First-principles data

Ge2NiPt(010) (Pmc21), film thickness 6.0 Å by PW91 → density of states within about 0.2 eV of the Fermi energy 0.615 states/eV per atom
Al3C6Hf2Nb (C2) by BLYP → density of states within about 0.4 eV of the Fermi energy 0.416 states/eV per atom
NaSbTe2 (R-3m), neutral Cu interstitial, 28-atom cell, from the pure elements by MACE-MPA-0+D3(BJ) (machine-learned potential) → formation energy E_f 0.77 eV
B32 sodium thallide(001), film thickness 11.2 Å by PET-OMat-S (machine-learned potential) → γ_surf 0.32 J m-2
HfO4V(010) (Cmmm), film thickness 13.3 Å by PBE → WF 4.90 eV
O1-cobalt dioxide (P-3m1) by r²SCAN+rVV10 → magnetization M 0.34 Bohr magnetons per atom
Ag2Cl6Cu3Na (P31m) by PET-OMat-S (machine-learned potential) → maximum zone-centre vibrational frequency of the computational cell 228.8 1/cm, energy relative to the composition-weighted average of AgCuCl2 and NaCuCl2 in their P3m1 forms -4.927 meV atom⁻¹
NaSi2N3 (Cm), neutral Na vacancy, 36-atom cell, from the pure elements by PET-OMat-S (machine-learned potential) → formation energy E_f 2.06 eV
Sn2Pt2S7Se (Cm), sheet, 2 layers by optB88-vdW → calculated band gap 1.33 eV
rock-salt HfN (Fm-3m), (001) surface, 11.3 Å film by PBEsol → WF 2.42 eV; vs expt.: HfN (Fm-3m): work function = 3.7 eV
CdMg3, (0001) film, with a thickness of about 10 Å by PBE → lattice constant a 6.299 Å, ⟨dNN⟩ 3.137 Å, thickness t measured between outermost atomic centres 7.919 Å
guanajuatite (bismuth selenide), (001) slab, film thickness 22.9 Å by PBE → IP 5.38 eV
BGaNSb(11-20) (R3m), film thickness 5.2 Å by SevenNet-l3i5 (machine-learned potential) → γ_surf 0.23 J m-2
HfS8Ti2Zr (P1) by HSE06 (remark: doubtful: it includes the strain energy of another functional's geometry) → energy relative to the composition-weighted average of HfTiS4 and ZrTiS4 in their Pc forms 0.067 meV atom⁻¹
diiron silicide (I4/mmm) by PBEsol → lattice constant a 2.661 Å, unit-cell edge length c 8.798 Å
Pd4Se (P-421c) by MACE-MPA-0 (machine-learned potential) → average volume per atom 16.1 A^3/atom
wurtzite HgS (P63mc), (10-10) surface, 14.4 Å film by PBEsol+D3(BJ) → electron affinity χ 5.24 eV
hexagonal tungsten disilicide (P6422) by PBE0 → calculated band gap 1.07 eV; vs expt.: WSi2 (hexagonal, P6222): band gap = 0.4 eV (film, from temperature dependence of resistivity, resistivity versus temperature)
CN2Ta3(010) (Amm2), film thickness 9.2 Å by RPBE (remark: doubtful: it includes the strain energy of another functional's geometry) → γ_surf 2.97 J m-2
Cd3HgSeTe3 (R3m) by PBE (remark: doubtful: it includes the strain energy of another functional's geometry) → formation energy from the elements -0.38 eV per atom
MgAl2 (Cmcm), neutral Al vacancy (next to 8 Al and 4 Mg), 36-atom cell, Al-rich by r2SCAN (remark: doubtful: it includes the strain energy of another functional's geometry) → formation energy E_f 0.78 eV
VS (Pnma), (001) surface, 5.7 Å film by PBE → WF 4.45 eV
TiVSi4 (Amm2), (010) surface, 3.5 Å film by PET-OMat-S (machine-learned potential) → γ_surf 1.95 J m-2
AsIn2P(11-20) (R-3m), film thickness 9.8 Å by PBE → WF 4.51 eV